Rb2O2 [Immm] by r2SCAN => per-axis rms displacement of Rb atoms from equilibrium at 0 K 0.050 Å, per-axis rms displacement of O atoms from equilibrium at 0 K 0.072 Å
Cu2ZnGeTe2S2 [C2], holes by HSE06+SOC => 600 K Seebeck coefficient when doped to 1e+18 carriers per cubic centimeter 607 uV/K, 600 K Seebeck coefficient when doped to 1e+19 carriers per cubic centimeter 411 uV/K, 600 K Seebeck coefficient when doped to 1e+20 carriers per cubic centimeter 230 uV/K, 600 K Seebeck coefficient when doped to 1e+21 carriers per cubic centimeter 105 uV/K